{"compound": "VTiCN", "space_group": "R3m", "method": "r²SCAN+rVV10", "electronic DOS in a window of about ±0.4 eV centered on the Fermi energy [states/eV per atom]": 0.411}
{"compound": "Ni2Cu3Ag", "space_group": "Amm2", "method": "GGA-PBE", "remark": "doubtful", "electronic DOS in a window of about ±0.4 eV centered on the Fermi energy [states/eV per atom]": 0.734}
{"compound": "ordered NbS0.5Se1.5", "space_group": "P3m1", "method": "GFN1-xTB (tight binding)", "electronic DOS in a window of about ±0.4 eV centered on the Fermi energy [states/eV per atom]": 1.064}
{"compound": "BaHg", "space_group": "Pm-3m", "system": "Al substitutional on Hg (Al_Hg), 1/16 substitution", "method": "GGA-PBE", "electronic DOS in a window of about ±0.4 eV centered on the Fermi energy [states/eV per atom]": 0.787}